Computed values

## MgYRh₂Ge₂ (P3̄m1, #164)
MACE-MPA-0 (machine-learned potential) results
bulk modulus K: 100 GPa

## GeS₂ (I4̄2d, #122), ε_biax = +2% in the (100) plane
MS0 results
remark: doubtful
hole effective mass (harmonic mean over directions): 1.536 m_0

## AgYF4 (P4/mmm)
DFT (PBEsol) results
formation energy: -3.02 eV/atom

## Ca₆SnSiO₂ (P4/mmm, #123), ε_biax = +1.2% in the (110) plane
DFT (r2SCAN) results
lattice parameter a: 6.767 Å
unit-cell parameter c: 4.820 Å
ρ: 3.155 g/cc
⟨dNN⟩: 2.586 Å
shortest center-to-vertex distance in the Si coordination polyhedron: 3.339 Å
d_max from Si to its first coordination shell: 3.404 Å